DFT results

r2SCAN meta-GGA run on orthorhombic C2Mo7 (Cmc21, orthorhombic) finished: net magnetic moment = 0.00 μB/atom
r²SCAN+U run on orthorhombic F5Mn2 (Cmmm, orthorhombic) finished: net magnetic moment = 0.00 μB/atom
DFT (PBEsol) run on orthorhombic Co2LaMg (Pmma, orthorhombic) (remark: the magnetic order is undecided) finished: net magnetic moment = 0.51 μB/atom
r²SCAN+U+rVV10 run on monoclinic CoCu2O5Sb (Cm, monoclinic) finished: net magnetic moment = 0.03 μB/atom
r2SCAN meta-GGA run on Ba3Zn3N4 (I-43m) finished: net magnetic moment = 0.00 μB/atom
r2SCAN meta-GGA run on tetragonal Al4Co3Mn (P4/mmm, tetragonal) finished: net magnetic moment = 0.17 μB/atom
r²SCAN+rVV10 run on orthorhombic CoMo2Nb2S8 (Imm2, orthorhombic) finished: net magnetic moment = 0.00 μB/atom
r2SCAN meta-GGA run on hexagonal CoRu5 (P-6m2, hexagonal) finished: net magnetic moment = 0.00 μB/atom
r²SCAN+rVV10 run on triclinic Al2CO5 (P-1, triclinic) finished: net magnetic moment = 0.00 μB/atom
HSE06+D3 run on cyclododecasulfur (S) finished: net magnetic moment = 0.00 μB/atom
r2SCAN meta-GGA run on monoclinic Al2NbO5 (P21/c, monoclinic) finished: net magnetic moment = 0.00 μB/atom
r2SCAN meta-GGA run on monoclinic InPtSi2 (P21/m, monoclinic) finished: net magnetic moment = 0.00 μB/atom
r2SCAN meta-GGA run on tetragonal C2MoTa2 (P4/mmm, tetragonal) finished: net magnetic moment = 0.00 μB/atom
r²SCAN+rVV10 run on Mg5CrAs4 (C2/m) finished: net magnetic moment = 0.00 μB/atom
r2SCAN meta-GGA run on orthorhombic Al3La (Cmcm, orthorhombic) finished: net magnetic moment = 0.00 μB/atom
r²SCAN+rVV10 run on cubic CuNaTe (F-43m, cubic) finished: net magnetic moment = 0.00 μB/atom